DFT results

rhombohedral Zr₃O in R3̄c, #167, substitutional gallium impurity at the zirconium site (Ga(Zr)), 1 in 24 by r2SCAN meta-GGA => lattice constant a 5.644 Å, lattice constant c 15.54 Å, mean distance from the doped site to its 2 nearest neighbours 2.681 Å, change in volume per atom -0.570 %
hexagonal Y₂TeS in P6₃/mmc, #194 by PET-MAD-S 1.6 (machine-learned potential) => lowest optical phonon at the zone centre (negative if imaginary) 74.13 cm⁻¹
Hf6C5O in C2/m, neutral C vacancy (site 2 of 3), 36-atom cell by DFT (PBEsol) => density of states within about 0.4 eV of the Fermi level 0.209 states/eV per atom
Sc3In2AlN6 in P-3m1, C substituting for N (site 3 of 3), 1 in 18 by DFT (PBEsol) => substitution energy 3.81 eV
tetragonal MgGeN₂ in I4̄2d, #122 by PET-OMAD-S (machine-learned potential) => lowest optical phonon at the zone centre (negative if imaginary) 244.7 cm⁻¹
InGa2AlO6 in C2/c, (110) surface, 13.0 Å film by HSE06 hybrid DFT => mean distance to the nearest neighbour 1.856 Å, distance between the film's outermost nuclei 12.79 Å, shortest distance between two atoms 1.805 Å
MgCu6Zn6 in P6/mmm by HSE06 hybrid DFT (remark: doubtful) => density of states within about 0.4 eV of the Fermi level 0.250 states/eV per atom
hexagonal WMo₄N₅ in P6̄m2, #187, neutral nitrogen monovacancy (V(N)) (site 2 of 3), 40-atom cell, from the pure elements by PET-MAD-S 1.6 (machine-learned potential) => formation energy 1.01 eV
monoclinic Hf₄SnSe₉Te in Cm, #8 by rVV10 => density of states within about 0.4 eV of the Fermi level 0.199 states/eV per atom
hexagonal SrRhAs in P6₃/mmc, #194, neutral arsenic interstitial (Asᵢ), 24-atom cell by DFT (PBEsol) => density of states within about 0.4 eV of the Fermi level 0.615 states/eV per atom
L12 NbRu₃ in Pm3̄m, #221, substitutional germanium impurity at the niobium site (Ge(Nb)), 12.5% Ge by r2SCAN meta-GGA => lattice constant a 3.864 Å, mean distance from the doped site to its 12 nearest neighbours 2.696 Å, change in volume per atom -0.600 %
trigonal LiYMo₃O₈ in P3m1, #156, neutral oxygen monovacancy (V(O)) (next to 1 Li), 26-atom cell by HSE06 hybrid DFT => theoretical widest gap near the Fermi level 1.726 eV, theoretical gap between filled and empty levels 1.726 eV